DFT results

Crystal & Space group & Functional & Result \\
\hline
Sc4AsSeS2 & P2/m & DFT (r2SCAN) & absorptive part of the interband relative permittivity at 0.5 eV 33; absorptive part of the interband relative permittivity at 0.75 eV 28; absorptive part of the interband relative permittivity at 1 eV 13; absorptive part of the interband relative permittivity at 1.25 eV 6.9; absorptive part of the interband relative permittivity at 1.5 eV 4.7; absorptive part of the interband relative permittivity at 2 eV 3.6 \\
V4MoRu3 & Pmmm & DFT (r2SCAN) & absorptive part of the interband relative permittivity at 0.5 eV 74; absorptive part of the interband relative permittivity at 0.75 eV 50; absorptive part of the interband relative permittivity at 1 eV 49; absorptive part of the interband relative permittivity at 1.25 eV 40; absorptive part of the interband relative permittivity at 1.5 eV 39; absorptive part of the interband relative permittivity at 2 eV 38 \\
TaV5Ir2 & P-4m2 & DFT (r2SCAN) & absorptive part of the interband relative permittivity at 3 eV 18; absorptive part of the interband relative permittivity at 5 eV 11 \\
Ni2TbB2C & I4/mmm, tetragonal & DFT (r2SCAN) & absorptive part of the interband relative permittivity at 0.5 eV 24; absorptive part of the interband relative permittivity at 0.75 eV 24; absorptive part of the interband relative permittivity at 1 eV 18; absorptive part of the interband relative permittivity at 1.25 eV 15; absorptive part of the interband relative permittivity at 1.5 eV 17; absorptive part of the interband relative permittivity at 2 eV 18 \\
intermetallic V2FeNi & P4/mmm, tetragonal & DFT (r2SCAN) & absorptive part of the interband relative permittivity at 0.5 eV 62; absorptive part of the interband relative permittivity at 0.75 eV 36; absorptive part of the interband relative permittivity at 1 eV 35; absorptive part of the interband relative permittivity at 1.25 eV 25; absorptive part of the interband relative permittivity at 1.5 eV 24; absorptive part of the interband relative permittivity at 2 eV 23 \\
Y8PtGa2 & C2/m & DFT (r2SCAN) & absorptive part of the interband relative permittivity at 3 eV 10; absorptive part of the interband relative permittivity at 5 eV 5.6 \\
Heusler InCu2Pr & - & DFT (r2SCAN) & absorptive part of the interband relative permittivity at 0.5 eV 36; absorptive part of the interband relative permittivity at 0.75 eV 33; absorptive part of the interband relative permittivity at 1 eV 24; absorptive part of the interband relative permittivity at 1.25 eV 20; absorptive part of the interband relative permittivity at 1.5 eV 17; absorptive part of the interband relative permittivity at 2 eV 22 \\
intermetallic AcPdGa & P-6m2, hexagonal & DFT (r2SCAN) & absorptive part of the interband relative permittivity at 3 eV 6.3; absorptive part of the interband relative permittivity at 5 eV 5.0 \\
intermetallic Zr5Ta & Cm, monoclinic & DFT (r2SCAN) & absorptive part of the interband relative permittivity at 0.5 eV 126; absorptive part of the interband relative permittivity at 0.75 eV 76; absorptive part of the interband relative permittivity at 1 eV 51; absorptive part of the interband relative permittivity at 1.25 eV 36; absorptive part of the interband relative permittivity at 1.5 eV 25; absorptive part of the interband relative permittivity at 2 eV 19 \\
Sr2Ni3P3 (strontium nickel phosphide) & Immm, orthorhombic & DFT (r2SCAN) & absorptive part of the interband relative permittivity at 0.5 eV 41; absorptive part of the interband relative permittivity at 0.75 eV 25; absorptive part of the interband relative permittivity at 1 eV 18; absorptive part of the interband relative permittivity at 1.25 eV 18; absorptive part of the interband relative permittivity at 1.5 eV 16; absorptive part of the interband relative permittivity at 2 eV 12 \\
intermetallic Y3Pd2Zn & P4/mmm, tetragonal & DFT (r2SCAN) & absorptive part of the interband relative permittivity at 0.5 eV 67; absorptive part of the interband relative permittivity at 0.75 eV 54; absorptive part of the interband relative permittivity at 1 eV 24; absorptive part of the interband relative permittivity at 1.25 eV 20; absorptive part of the interband relative permittivity at 1.5 eV 14; absorptive part of the interband relative permittivity at 2 eV 10 \\
intermetallic La2Cu3Ga4Sn & P-4m2, tetragonal & DFT (r2SCAN) & absorptive part of the interband relative permittivity at 3 eV 14; absorptive part of the interband relative permittivity at 5 eV 9.2 \\
Mg5HfPt6 & Cmmm & DFT (r2SCAN) & absorptive part of the interband relative permittivity at 0.5 eV 50; absorptive part of the interband relative permittivity at 0.75 eV 45; absorptive part of the interband relative permittivity at 1 eV 47; absorptive part of the interband relative permittivity at 1.25 eV 33; absorptive part of the interband relative permittivity at 1.5 eV 28; absorptive part of the interband relative permittivity at 2 eV 17 \\
Ba2Pd6BiAs (barium palladium bismuth arsenide) & R-3m, rhombohedral & DFT (r2SCAN) & absorptive part of the interband relative permittivity at 0.5 eV 50; absorptive part of the interband relative permittivity at 0.75 eV 27; absorptive part of the interband relative permittivity at 1 eV 13; absorptive part of the interband relative permittivity at 1.25 eV 12; absorptive part of the interband relative permittivity at 1.5 eV 16; absorptive part of the interband relative permittivity at 2 eV 17 \\
Sr2CaZn4Ga3 & P-4m2 & DFT (r2SCAN) & absorptive part of the interband relative permittivity at 3 eV 12; absorptive part of the interband relative permittivity at 5 eV 4.7 \\
intermetallic ScCu4Ag & F-43m, cubic & DFT (r2SCAN) & absorptive part of the interband relative permittivity at 3 eV 11; absorptive part of the interband relative permittivity at 5 eV 6.7 \\
Y2NiSi3 (yttrium nickel silicide) & P6/mmm, hexagonal & DFT (r2SCAN) & absorptive part of the interband relative permittivity at 3 eV 14; absorptive part of the interband relative permittivity at 5 eV 10 \\
SrCu2Zn4 & I4/mmm & DFT (r2SCAN) & absorptive part of the interband relative permittivity at 0.5 eV 103; absorptive part of the interband relative permittivity at 0.75 eV 54; absorptive part of the interband relative permittivity at 1 eV 34; absorptive part of the interband relative permittivity at 1.25 eV 29; absorptive part of the interband relative permittivity at 1.5 eV 20; absorptive part of the interband relative permittivity at 2 eV 15 \\
intermetallic La4MgGa3 & P4/mmm, tetragonal & DFT (r2SCAN) & absorptive part of the interband relative permittivity at 3 eV 11; absorptive part of the interband relative permittivity at 5 eV 6.0 \\
intermetallic MgHfIrZn & F-43m, cubic & DFT (r2SCAN) & absorptive part of the interband relative permittivity at 0.5 eV 29; absorptive part of the interband relative permittivity at 0.75 eV 18; absorptive part of the interband relative permittivity at 1 eV 29; absorptive part of the interband relative permittivity at 1.25 eV 21; absorptive part of the interband relative permittivity at 1.5 eV 20; absorptive part of the interband relative permittivity at 2 eV 8.7 \\
Y6C3OS2 & C2/m & DFT (r2SCAN) & absorptive part of the interband relative permittivity at 0.5 eV 6.7; absorptive part of the interband relative permittivity at 0.75 eV 8.1; absorptive part of the interband relative permittivity at 1 eV 7.6; absorptive part of the interband relative permittivity at 1.25 eV 7.1; absorptive part of the interband relative permittivity at 1.5 eV 6.8; absorptive part of the interband relative permittivity at 2 eV 7.1 \\
Ti3Ge (titanium germanide) & Pmmn, orthorhombic & DFT (r2SCAN) & absorptive part of the interband relative permittivity at 3 eV 16; absorptive part of the interband relative permittivity at 5 eV 8.7 \\
TbRhSb & Pnma & DFT (r2SCAN) & absorptive part of the interband relative permittivity at 0.5 eV 28; absorptive part of the interband relative permittivity at 0.75 eV 15; absorptive part of the interband relative permittivity at 1 eV 12; absorptive part of the interband relative permittivity at 1.25 eV 17; absorptive part of the interband relative permittivity at 1.5 eV 14; absorptive part of the interband relative permittivity at 2 eV 12 \\
Y2Pt4CuAs3 & P-4m2 & DFT (r2SCAN) & absorptive part of the interband relative permittivity at 0.5 eV 75; absorptive part of the interband relative permittivity at 0.75 eV 39; absorptive part of the interband relative permittivity at 1 eV 19; absorptive part of the interband relative permittivity at 1.25 eV 17; absorptive part of the interband relative permittivity at 1.5 eV 18; absorptive part of the interband relative permittivity at 2 eV 16 \\